Q: What does HSE give for the Fe-Li pair (Fe_Ga–Li_Ga) in wurtzite gallium(III) nitride (charge -2, spin 5/2, about Cs symmetry, nucleus: Ga with 4 N at 1.93 to 1.96 Å, 3.21 Å from the atom with the most spin, mean of 2 alike)?
A: The CQ(⁶⁹Ga) is -5.96 MHz, the EFG asymmetry (Vxx − Vyy)/Vzz is 0.42, the spin-up minus spin-down electron count in the atom's Voronoi cell is 0.009 electrons, the s-projected spin magnetization within the atom's PAW sphere is 0.002 electrons, the p-projected spin magnetization within the atom's PAW sphere is 0.004 electrons and the Nd↑ − Nd↓ in the atom's PAW sphere is 0.004 electrons.